Simulation summary

Calculations on AlGaNP (P3m1) with B3PW91 yield a calculated lowest direct bandgap of 0.448 eV.

With DFT-PBEsol, we obtain for InAg4Y3Te8 (C2/m) a D_calc of 5.324 g/cc, a mean NN distance of 2.701 Å, an a of 15.34 Å, a length of lattice vector b of 8.818 Å, a lattice constant c of 9.949 Å and a β (conventional cell) of 121.8 deg.

Calculations on Au2SbCuIn2 (P-4m2) with DFT-r2SCAN yield a D_calc of 9.982 g/cc, a mean NN distance of 2.774 Å, an a of 4.503 Å, a lattice constant c of 6.637 Å and an average Sb-site bond length (8 nearest neighbors) of 3.027 Å.

With DFT-r2SCAN, we obtain for PbIn2I6 (R3) an electron effective mass of 0.87 m₀.

With PET-OMAD-S (machine-learned potential), we obtain for Al2CTe (P-4m2) an elastic constant C44 of 53.51 GPa, a ν_VRH of 0.280, a longitudinal wave velocity of the polycrystalline aggregate of 5.972 km/s, a S-wave velocity of the polycrystalline material of 3.299 km/s and a Debye temperature from elastic constants of 412.0 K.

Calculations on Ba3Sr3S2Se4 (Cm) with DFT-r2SCAN yield a mean atomic volume of 32.7 Å^3/atom.

Calculations on InAuNi2 (P4/mmm) with optB88-vdW (remark: without LO-TO splitting) yield a highest Γ-point phonon frequency of 209 cm^-1.

With rVV10, we obtain for SnAl2Si3O11 (P1) an electron effective mass of 0.67 m₀.

With PET-OMat-S (machine-learned potential), we obtain for Co3IrTa2 (R-3m) (remark: without LO-TO splitting) a highest Γ-point phonon frequency of 350 cm^-1.

Calculations on Al6P5As (Pmm2) with DFT-HSE06 yield a calculated bandgap energy of 2.04 eV.

With DFT-HSE06, we obtain for Sn5Si2C (P3m1) (remark: without LO-TO splitting) a highest Γ-point phonon frequency of 704 cm^-1.

With r²SCAN+D4, we obtain for ZnSr4S5 (I4/mmm) (remark: doubtful: it includes the strain energy of another functional's geometry) an E_form of -2.06 eV/atom.

Calculations on Au3Ta2 (P4/nmm) with DFT (LDA) yield a calculated bandgap energy of 0.00 eV.

With DFT (LDA), we obtain for ZrLiRbF6 (P312) a mean atomic volume of 15.5 Å^3/atom.

With AM05, we obtain for C49-TiSi2 an electronic DOS in a window of about ±0.2 eV centered on the Fermi energy of 0.258 states/eV per atom.

Calculations on rock-salt KCl (Fm-3m) (fixed TlCl cell) with DFT-PBEsol yield a hole effective mass (harmonic mean over directions) of 1.668 m₀.

With SevenNet-l3i5 (machine-learned potential), we obtain for ZnPdBaAs2 (I-4m2) an E_form of -0.70 eV/atom.

Calculations on Mg5TiSn2 (C222) (on the lattice of Mg5TiAl2) with DFT-HSE06 yield a net magnetization of 0.20 Bohr magnetons per atom.

With AM05, we obtain for Hf2SSeTe2 (Imm2) a calculated bandgap energy of 0.00 eV.

With PET-OMat-S (machine-learned potential), we obtain for Be3MgSeTe3 (R3m) (-2.4% uniaxial strain along [0001], other dimensions held) (remark: without LO-TO splitting) a highest Γ-point phonon frequency of 547 cm^-1.

With DFT-r2SCAN, we obtain for NiPtIrTi (Pmmm) an a of 3.662 Å, a length of lattice vector b of 3.813 Å, a lattice constant c of 3.904 Å, a D_calc of 15.04 g/cc and a mean NN distance of 2.643 Å.

Calculations on Hf2Sc2O7 (Fd-3m) with DFT-PBEsol (remark: doubtful) yield a hole effective mass (harmonic mean over directions) of 0.763 m₀.

Calculations on CdSb-type ZnAs with DFT-PBEsol (remark: without LO-TO splitting) yield a highest Γ-point phonon frequency of 251 cm^-1.

Calculations on Sn2RbCsO3 (R-3m) (at 4.5 GPa) with DFT-r2SCAN yield a mean atomic volume of 21.9 Å^3/atom.

With r²SCAN+rVV10, we obtain for Zr3TeSe2 (R32) a mean atomic volume of 21.3 Å^3/atom.

Calculations on BaPbLu4O8 (Amm2) (-3% biaxial strain in the (001) plane) with DFT-r2SCAN yield an a of 10.88 Å, a length of lattice vector b of 3.245 Å, a lattice constant c of 11.28 Å, a D_calc of 9.779 g/cc, a mean NN distance of 2.231 Å and a shortest bond length from Pb to its first coordination sphere of 2.410 Å.

With DFT-PBEsol, we obtain for SnScMg2 (P4/mmm) an electronic DOS in a window of about ±0.2 eV centered on the Fermi energy of 0.375 states/eV per atom and a Fermi velocity averaged over the Fermi surface of 6.392 10⁵ m/s.

Calculations on SnZnAu2Te4 (I-4) with PET-OMAD-S (machine-learned potential) yield a mean atomic volume of 31.0 Å^3/atom.

With PET-OMat-S (machine-learned potential), we obtain for Sc2In3N5 (Imm2) (remark: without LO-TO splitting) a highest Γ-point phonon frequency of 598 cm^-1.

With AM05, we obtain for CdZn3W4S16 (P2) a calculated bandgap energy of 0.00 eV.

With mBEEF, we obtain for Sn3In3SrBa2H3 (R3) a calculated bandgap energy of 0.37 eV.

Calculations on ZnPb2SnSeTe3 (Pm) with PET-MAD-S 1.6 (machine-learned potential) yield a S-wave velocity of the polycrystalline material of 1.402 km/s and a Debye temperature from elastic constants of 145.3 K.